DFT results

According to r²SCAN, tetragonal SiO<sub>2</sub> (silica) (I-42d, no. 122) (600 K) has a κ<sub>lat</sub> of 8.0 W m⁻¹ K⁻¹, a κ<sub>lat</sub> without phonon-isotope scattering of 8.0 W m⁻¹ K⁻¹, a polycrystalline lattice thermal conductivity (100 nm grain size) of 7.3 W m⁻¹ K⁻¹, a lattice component of thermal diffusivity of 3.5 mm²/s and a heat-capacity-weighted anharmonic linewidth (% of frequency) of 3.5.

At the r²SCAN level, a neutral Sc vacancy (V<sub>Sc</sub>) in cubic Ru<sub>7</sub>Sc<sub>4</sub>Ge<sub>6</sub> (Im-3m, no. 229) (in the scandium-rich limit) (remark: ends as Ru on Sc's site, 5.0 Å from a vacancy of Ru) shows a formation energy of 4.2 eV.

At the r²SCAN level, Ga<sub>2</sub>Ca<sub>3</sub>Si<sub>3</sub>O<sub>12</sub> garnet (300 K) shows a wavenumber below which vibrational modes carry 50% of the heat current of 65 cm⁻¹ and a wavenumber below which vibrational modes carry 90% of the heat current of 199 cm⁻¹.

According to rVV10, cubic Li (lithium) (Im-3m, no. 229) has an elastic constant C<sub>33</sub> of 15.4 GPa.

At the r²SCAN level, hexagonal Ca<sub>3</sub>RhC<sub>3</sub>N<sub>3</sub> (P6<sub>3</sub>/m, no. 176) (300 K) shows a Γ<sub>4ph</sub> as a percentage of Γ<sub>total</sub> for heat-carrying phonons of 10 and a coherences' conductivity κ<sub>C</sub> as a percentage of total lattice thermal conductivity of 13.

According to r2SCAN + spin-orbit coupling, rhombohedral Co<sub>9</sub>MgLa<sub>2</sub> (R3m, no. 160) has a MCA constant of 2.64 MJ/m³, a MAE of 0.33 meV per magnetic atom, a magnetic anisotropy field H<sub>K</sub> of 7.8 T, a magnetic hardness parameter κ of 2.14 and an upper bound on (BH)_max of 144 kJ/m³.

According to HSE, O on the Sb site (O<sub>Sb</sub>) in monoclinic IrSb<sub>2</sub> (P2<sub>1</sub>/c, no. 14) (4e (0.16, 0.64, 0.32)) has a (-/+) transition level above the valence band of 0.16 eV and a (-/+) transition level below the conduction band of 0.60 eV.

At the r²SCAN level, tetragonal Al<sub>2</sub>FeMo (P4/mmm, no. 123) (remark: With all its spins parallel, the crystal lies 38 meV per spin above this order in r2SCAN, which is far more than in the model. So its spins don't follow the model, and none of these values can be relied on) shows a Weiss temperature of 3110 K.

According to r2SCAN+rVV10, botallackite (copper oxychloride) (300 K) has a v<sub>median</sub> of heat carriers along the axis of largest κ of 2.4 km/s and a median heat-carrier lifetime in the most thermally conductive direction of 5.2 ps.

According to HSE06 + spin-orbit coupling, holes in Cd5OS4 (I-4m2) has a maximum PF/τ at 300 K of 10 ×10¹⁰ W/(m K² s), a maximum PF/τ at 600 K of 24 ×10¹⁰ W/(m K² s) and a maximum PF/τ at 900 K of 43 ×10¹⁰ W/(m K² s).

According to r2SCAN+rVV10, RbHgInBr4 (C2/m) has a zz component of the Hg electric-field-gradient tensor in its principal axis system of -4.49 ×10²¹ V/m² and a η<sub>Q</sub>(Hg) of 0.35.

At the r²SCAN level, trigonal InAu<sub>6</sub>La<sub>2</sub> (P-3m1, no. 164) shows a zz component of the Au electric-field-gradient tensor in its principal axis system of -7.88 ×10²¹ V/m² and a η<sub>Q</sub>(Au) of 0.10.

At the r²SCAN level, orthorhombic OsYb<sub>2</sub>NaO<sub>6</sub> (Pmn2<sub>1</sub>, no. 31) shows an unsigned quadrupole coupling constant (QCC) of Os of 156 MHz and a maximum osmium nuclear quadrupole resonance (NQR) frequency of 77.9 MHz.

According to r2SCAN + spin-orbit coupling, monoclinic Cr<sub>2</sub>TlSe<sub>4</sub> (P2/m, no. 10) has a MCA constant of 0.25 MJ/m³, a MAE of 0.14 meV per magnetic atom, a magnetic anisotropy field H<sub>K</sub> of 1.8 T, a magnetic hardness parameter κ of 1.61 and an upper bound on (BH)_max of 24 kJ/m³.

At the r2SCAN + spin-orbit coupling level, monoclinic FeBO<sub>3</sub> (iron borate) (P2<sub>1</sub>/c, no. 14) shows an orbital moment μ<sub>L</sub> of Fe for b-axis magnetisation of 0.018 μ_B and an orbital magnetic moment of iron with spins along [1 0 0.31] of 0.017 μ_B.

According to HSE06 with a spin-orbit shift, TeO<sub>2</sub>/Bi<sub>2</sub>Se<sub>3</sub> bilayer has a calculated energy gap of Bi<sub>2</sub>Se<sub>3</sub> of 0.792 eV and a calculated energy gap of TeO<sub>2</sub> of 3.665 eV.